silver at the Σ3 (111)[1-10] symmetric tilt grain boundary in fcc copper (0.66 nm² per solute atom) was studied in r²SCAN (remark: only its sign was checked against measurements), where its ΔW_sep per solute atom (Rice-Wang), solute at the most stable site of either fracture surface, negative for embrittlement equals -0.58 eV and its change in work of separation per area, solute in the most favourable surface site on either side of the fracture equals -0.14 J/m^2.
Ge at the Σ5 (310)/[001] symmetric tilt GB in body-centred cubic Mo (0.78 nm² per solute atom) was studied in r²SCAN (remark: only its sign was checked against measurements), where its ΔW_sep per solute atom (Rice-Wang), solute at the most stable site of either fracture surface, negative for embrittlement equals -1.59 eV and its change in work of separation per area, solute in the most favourable surface site on either side of the fracture equals -0.32 J/m^2.